DFT results

A neutral Fe vacancy in Ti2MnFe3 in P63/mmc (Fe-rich) was studied in r2SCAN, where its formation energy equals 2.3 eV.
Within r2SCAN, a neutral Cd vacancy in CdAsP in I212121 (Cd-rich) is found to have a formation energy of 2.5 eV.
A neutral Zn vacancy in cubic PtZnGe in F-43m, No. 216 (Zn-rich) was studied in r2SCAN, where its formation energy equals 1.0 eV.
A neutral O vacancy in monoclinic Ca2MnIrO6 in P2_1/c, No. 14 (O-rich) was studied in r2SCAN, where its formation energy equals 3.3 eV.
Within r2SCAN, a neutral N vacancy in hexagonal CdZr4N3 in P6_3/mmc, No. 194 (N-rich) is found to have a formation energy of 3.5 eV.
Within r2SCAN, a neutral Rh vacancy in ScHfRh2 in Fm-3m (Rh-rich) is found to have a formation energy of 2.0 eV.
A neutral Sr vacancy in Sr2Ag6In in Cmcm (Sr-rich) was studied in r2SCAN, where its formation energy equals 2.0 eV.
A neutral La vacancy in La3Te4 in I-43d (La-rich) was studied in r2SCAN+rVV10, where its formation energy equals 1.7 eV.
A neutral Cu vacancy in monoclinic CuBeGaSe3 in Cc, No. 9 (Cu-rich) was studied in r2SCAN, where its formation energy equals 0.4 eV.
A neutral Mo vacancy in monoclinic SrMo5O8 in P2_1/c, No. 14 (Mo-rich) was studied in r2SCAN, where its formation energy equals 2.7 eV.
Within r2SCAN, a neutral O vacancy in Cu2InO4 in I41/a (O-rich) is found to have a formation energy of 2.1 eV.
A neutral O vacancy in pyrochlore La2Hf2O7 (O-rich) was studied in r2SCAN, where its formation energy equals 6.9 eV.